ordered AlAs0.5Sb0.5 [Pmc2_1] | PBEsol (remark: doubtful) | mean electronic dielectric constant ε∞: 11.02 | direction-averaged n(0): 3.319
AuRb4KO2Te [P4/mmm] | PBEsol | mean electronic dielectric constant ε∞: 3.469 | direction-averaged n(0): 1.862